Computed values

[rev-vdW-DF2] Nb in place of one Ni atom 1.4 Å below the Al-terminated NiAl(100) surface (remark: this method missed its lab check on pure metals; the clean slab may be magnetic; metastable, as a structure with a displaced host atom lies lower): formation energy of substitutional Nb on the Ni site, referenced to solid Nb and ferromagnetic solid Ni = 1.55 eV
[PBEsol on r²SCAN geometries] B on Zr's site in amorphous Cu50Zr50, mean over sites (remark: not checked against measurements; a learned potential made the glass; only 1 site gave a value): E_sub with μ_B and μ_Zr set to the bulk elements = 0.99 eV
[r²SCAN] La on Ru's site in amorphous Ru50Zr50, mean over sites (remark: not checked against measurements; a learned potential made the glass): E_sub with μ_La and μ_Ru set to the bulk elements = 1.89 eV
[rev-vdW-DF2] Sb in place of one Ru atom in the top plane of the Al/Ru-terminated RuAl(110) surface (remark: this method missed its lab check on pure metals): substitution energy of Sb for Ru (Sb referenced to gas-phase SbH3 minus 3/2 H2, Ru to solid Ru) = -2.37 eV, seg. energy (ref. like site at depth 4.2 Å, negative favors this site) = -2.65 eV